## Si(100)-(2×1), with one H on each dimer atom, after adsorbing 2.5 HCl per nm², reaction HCl(g) → HCl(surface, split or whole), 1.18 nm² cell
rev-vdW-DF2//r²SCAN+rVV10 results
remark: r2SCAN+rVV10 missed its lab check on metals; a rebuilt layer, which a real surface needn't reach
integral reaction energy at this coverage, averaged from zero coverage: -0.93 eV
mean reaction energy between 1.7 nm⁻² and this coverage: -0.75 eV